| Crystal | Space group | Method | Remark | Result | experiment |
|---|---|---|---|---|---|
| manganese(II) bromide | #164 | r2SCAN+rVV10 | - | max. atomic moment 4.47 μB; magnetisation μ0M 0.38 T; energy by which FM order is favored over the best competing order -40 meV per magnetic atom | MnBr2 (trigonal, P-3m1): ordered moment = 5 μB (for Mn, 1.35 K) |
| α-molybdenum trichloride | #12 | r2SCAN+rVV10 | - | max. atomic moment 1.63 μB; magnetisation μ0M 0.00 T; energy by which FM order is favored over the best competing order -209 meV per magnetic atom | - |
| Sr3Ca3Mn4O14 | Cm | DFT-r2SCAN | - | max. atomic moment 2.40 μB; magnetisation μ0M 0.00 T; energy by which FM order is favored over the best competing order -62 meV per magnetic atom | - |
| O3RbRu | #148 | DFT-r2SCAN | - | max. atomic moment 1.60 μB; magnetisation μ0M 0.44 T | - |
| Li3Ag2F10 | Cmm2 | DFT-r2SCAN | - | max. atomic moment 0.38 μB; magnetisation μ0M 0.00 T; energy by which FM order is favored over the best competing order -30 meV per magnetic atom | - |
| BaFe2CmO5 | #123 | r2SCAN+U | - | max. atomic moment 6.51 μB; magnetisation μ0M 0.00 T; energy by which FM order is favored over the best competing order -95 meV per magnetic atom | - |
| F7NiRh | #2 | r2SCAN+U | the magnetic order is undecided | max. atomic moment 1.63 μB; magnetisation μ0M 0.00 T; Fermi-level spin polarization magnitude 100 %; energy by which FM order is favored over the best competing order -4 meV per magnetic atom | - |
| CsGdPt4Ga2 | P-6m2 | DFT-r2SCAN | - | max. atomic moment 7.01 μB; magnetisation μ0M 0.00 T; Fermi-level spin polarization magnitude 0.0 %; energy by which FM order is favored over the best competing order -1 meV per magnetic atom | - |